formula	symmetry	functional	largest spin moment on one atom [μB]
Co2HoSi2	I4/mmm	PBEsol	3.695